First-principles data

α-cristobalite SiO2(101) with 4.9 single silanols per nm², band of the Si-O stretch of OH bonded to Hf and Si (one mode per cell) at the reacting site after the step Hf-O-H* + TiCl4 → Hf-O-TiCl3* + HCl (earlier: HfCl4 binds at O-H and loses Cl as HCl, then H2O replaces the grafted group's Cl with OH, releasing HCl (three times)), 1.6 nm² cell by rev-vdW-DF2 (remark: such values missed their lab check in r2SCAN+rVV10; the product may have lower forms; less sure, as it couples to atoms that were held) => harmonic vibrational wavenumber ν̃ 788 cm-1